Calculated properties

## an O vacancy holding one H in amorphous InGaZnO4 (cooled at 270 K/ps), mean over sites
DFT-r2SCAN results
remark: a learned potential made the glass; not checked against measurements
reaction energy of H$_2$ gas with the vacancy to fill it, per H atom, charge 0 empty and +1 filled, Fermi level at the conduction band edge (CBM), negative if favorable: -0.65 eV
reaction energy of H$_2$ gas with the vacancy to fill it, per H atom, charge +2 empty and +1 filled, Fermi level at the conduction band edge (CBM), negative if favorable: -0.41 eV

## O vacancy holding one H in amorphous In-Zn oxide (In:Zn = 1:3), mean value over the sites
HSE06 (relaxed in HSE06) results
remark: a learned potential made the glass; not checked against measurements
reaction energy of H$_2$ gas with the vacancy to fill it, per H atom, charge 0 empty and +1 filled, Fermi level at the conduction band edge (CBM), negative if favorable: -0.60 eV
reaction energy of H$_2$ gas with the vacancy to fill it, per H atom, charge +2 empty and +1 filled, Fermi level at the conduction band edge (CBM), negative if favorable: -0.35 eV

## O vacancy holding two H in amorphous In-Ga oxide (In:Ga = 1:1), mean value over the sites
DFT-r2SCAN results
remark: a learned potential made the glass; not checked against measurements
reaction energy of H$_2$ gas with the vacancy to fill it, per H atom, charge 0 empty and 0 filled, Fermi level at the conduction band edge (CBM), negative if favorable: 0.07 eV
reaction energy of H$_2$ gas with the vacancy to fill it, per H atom, charge +2 empty and 0 filled, Fermi level at the conduction band edge (CBM), negative if favorable: 0.20 eV

## O vacancy holding one H in amorphous Ga-Zn oxide (Ga:Zn = 1:5), average of 3 sites, each surrounded by 2 Ga + 1 Zn
DFT-HSE06 results
remark: a learned potential made the glass; not checked against measurements
reaction energy of H$_2$ gas with the vacancy to fill it, per H atom, charge 0 empty and +1 filled, Fermi level at the conduction band edge (CBM), negative if favorable: -0.31 eV
reaction energy of H$_2$ gas with the vacancy to fill it, per H atom, charge +2 empty and +1 filled, Fermi level at the conduction band edge (CBM), negative if favorable: -1.39 eV

## O vacancy holding one H in amorphous In-Ga oxide (In:Ga = 1:5), mean value over the sites
DFT-HSE06 results
remark: a learned potential made the glass; not checked against measurements
reaction energy of H$_2$ gas with the vacancy to fill it, per H atom, charge 0 empty and +1 filled, Fermi level at the conduction band edge (CBM), negative if favorable: -0.01 eV
reaction energy of H$_2$ gas with the vacancy to fill it, per H atom, charge +2 empty and +1 filled, Fermi level at the conduction band edge (CBM), negative if favorable: -0.92 eV

## one H atom captured in an O vacancy in a-InGaZnO_x (In:Ga:Zn = 3:1:2), mean value over the sites
DFT-HSE06 results
remark: a learned potential made the glass; not checked against measurements
reaction energy of H$_2$ gas with the vacancy to fill it, per H atom, charge 0 empty and +1 filled, Fermi level at the conduction band edge (CBM), negative if favorable: -0.57 eV
reaction energy of H$_2$ gas with the vacancy to fill it, per H atom, charge +2 empty and +1 filled, Fermi level at the conduction band edge (CBM), negative if favorable: -0.15 eV

## two H sitting in one O vacancy of amorphous In-Ga-Zn oxide having In:Ga:Zn = 2:3:1, mean value over the sites
HSE06 (relaxed in HSE06) results
remark: a learned potential made the glass; not checked against measurements
reaction energy of H$_2$ gas with the vacancy to fill it, per H atom, charge 0 empty and 0 filled, Fermi level at the conduction band edge (CBM), negative if favorable: 0.26 eV
reaction energy of H$_2$ gas with the vacancy to fill it, per H atom, charge +2 empty and 0 filled, Fermi level at the conduction band edge (CBM), negative if favorable: 0.05 eV

## O vacancy holding one H in amorphous In-Zn oxide (In:Zn = 1:2), mean value over the sites
DFT-r2SCAN results
remark: a learned potential made the glass; not checked against measurements
reaction energy of H$_2$ gas with the vacancy to fill it, per H atom, charge 0 empty and +1 filled, Fermi level at the conduction band edge (CBM), negative if favorable: -0.81 eV
reaction energy of H$_2$ gas with the vacancy to fill it, per H atom, charge +2 empty and +1 filled, Fermi level at the conduction band edge (CBM), negative if favorable: -0.07 eV